Fe5ZnGa2 in I4/mmm was studied in r2SCAN, where its average volume of iron atoms by Bader partitioning equals 12.1 Å3, its average volume of zinc atoms by Bader partitioning equals 12.3 Å3 and its average volume of gallium atoms by Bader partitioning equals 13.5 Å3.
Ca2CuAuAs2 in P-6m2 was studied in r2SCAN, where its As 4p electron count per atom (filled states) equals 4.6 and its band center ε_4p − EF of occupied As states equals -3.73 eV.
Within r2SCAN, MnNi2CuN in P4/mmm is found to have an absorptive part ε2 of the interband dielectric function averaged from 800 to 2500 nm of 28.
Within r2SCAN, SrRh4Sn6 in I-42m is found to have an electric field gradient Vzz at Sr of 8.30 ×10²¹ V/m², a Sr quadrupolar asymmetry parameter ηQ of 0.00, a magnitude of the Sr quadrupole coupling constant of 61.2 MHz, a frequency of the uppermost Sr NQR line of 10.2 MHz, an electric field gradient Vzz at Rh of -4.92 ×10²¹ V/m² and a Rh quadrupolar asymmetry parameter ηQ of 0.62.